Compound	Space group	Theory	Result
KAuNpTe₃	Cmcm, no. 63	r2SCAN+rVV10	Au–Te nearest-neighbor distance 2.73 angstrom; Np–Te nearest-neighbor distance 3.06 angstrom; K–Te nearest-neighbor distance 3.55 angstrom
CsPbCoCl₅	C2/c, no. 15	r2SCAN+U+rVV10	Co–Cl nearest-neighbor distance 2.28 angstrom; Pb–Cl nearest-neighbor distance 2.76 angstrom; Cs–Cl nearest-neighbor distance 3.29 angstrom
C₁₆H₁₂Cl₄CuN₂O₅	P1̄, no. 2	r2SCAN+rVV10	Cu–O nearest-neighbor distance 1.95 angstrom
Ag₇ScF₁₂	R3̄, no. 148	r2SCAN	Sc–F nearest-neighbor distance 2.02 angstrom; Ag–F nearest-neighbor distance 2.23 angstrom
RbAg₂AsS₄	I222, no. 23	r2SCAN+rVV10	As–S nearest-neighbor distance 2.18 angstrom; Ag–S nearest-neighbor distance 2.48 angstrom; Rb–S nearest-neighbor distance 3.28 angstrom
Ca₂AgAl	P4/mmm, no. 123	r2SCAN	Ca–Ag nearest-neighbor distance 3.21 angstrom; Ca–Al nearest-neighbor distance 3.21 angstrom
Mn2TiGa	P4/mmm	r2SCAN	Mn–Ga nearest-neighbor distance 2.62 angstrom; Mn–Ti nearest-neighbor distance 2.62 angstrom
YTaRh₂	P4/mmm, no. 123	r2SCAN	Ta–Rh nearest-neighbor distance 2.68 angstrom; Y–Rh nearest-neighbor distance 3.11 angstrom
Sc₄TaIr₅	P4/mmm, no. 123	r2SCAN	Ta–Ir nearest-neighbor distance 2.73 angstrom; Sc–Ir nearest-neighbor distance 2.76 angstrom
LaCu₄Zn₈	I4/mmm, no. 139	r2SCAN	smallest copper–copper separation d_min 2.43 angstrom; Cu–Zn nearest-neighbor distance 2.54 angstrom; smallest zinc–zinc separation d_min 2.62 angstrom; La–Zn nearest-neighbor distance 3.14 angstrom
Cs₃RbCd₂H₈	P3̄m1, no. 164	r2SCAN	Cd–H nearest-neighbor distance 1.79 angstrom; Rb–H nearest-neighbor distance 2.73 angstrom; Cs–H nearest-neighbor distance 2.92 angstrom
Ba3NpS6	R-3c	r2SCAN+rVV10	Np–S nearest-neighbor distance 2.54 angstrom; Ba–S nearest-neighbor distance 3.19 angstrom
U₂Pt₂Sn	P4₂/mnm, no. 136	r2SCAN	smallest platinum–platinum separation d_min 2.84 angstrom; U–Pt nearest-neighbor distance 2.85 angstrom; Pt–Sn nearest-neighbor distance 3.07 angstrom
C₁₁H₁₂Au₂Cl₈N₂	Ima2, no. 46	r2SCAN+rVV10	H–C nearest-neighbor distance 1.08 angstrom; N–C nearest-neighbor distance 1.35 angstrom; Au–Cl nearest-neighbor distance 2.29 angstrom
Tl2HgSn3Cl8	R3m	r2SCAN+rVV10	Sn–Cl nearest-neighbor distance 2.69 angstrom; Tl–Cl nearest-neighbor distance 2.93 angstrom; Hg–Cl nearest-neighbor distance 3.36 angstrom
Pb3UO6	Pnma	r2SCAN	U–O nearest-neighbor distance 2.01 angstrom; Pb–O nearest-neighbor distance 2.23 angstrom
V2RhGa	P4/mmm	r2SCAN	Rh–Ga nearest-neighbor distance 2.58 angstrom; smallest vanadium–vanadium separation d_min 2.58 angstrom
In₃Ga₉Al₂	Immm, no. 71	r2SCAN	smallest gallium–gallium separation d_min 2.61 angstrom; Ga–Al nearest-neighbor distance 2.74 angstrom; In–Ga nearest-neighbor distance 3.06 angstrom
V5WMo4	P4/mmm	r2SCAN	V–Mo nearest-neighbor distance 2.64 angstrom; V–W nearest-neighbor distance 2.66 angstrom
Cs₂MnCl₄	P2₁/m, no. 11	r2SCAN+U+rVV10	Mn–Cl nearest-neighbor distance 2.34 angstrom; Cs–Cl nearest-neighbor distance 3.38 angstrom
FrCl	Fm3̄m, no. 225	r2SCAN+rVV10	Fr–Cl nearest-neighbor distance 3.53 angstrom
Ba₂MgPt	P3m1, no. 156	r2SCAN+rVV10	Mg–Pt nearest-neighbor distance 2.69 angstrom; Ba–Pt nearest-neighbor distance 3.10 angstrom
RbAl(SeO₄)₂	P3̄m1, no. 164	r2SCAN	Se–O nearest-neighbor distance 1.61 angstrom; Al–O nearest-neighbor distance 1.88 angstrom; Rb–O nearest-neighbor distance 3.12 angstrom
Cr₆CoRh₅	Immm, no. 71	r2SCAN	Cr–Rh nearest-neighbor distance 2.59 angstrom; Cr–Co nearest-neighbor distance 2.60 angstrom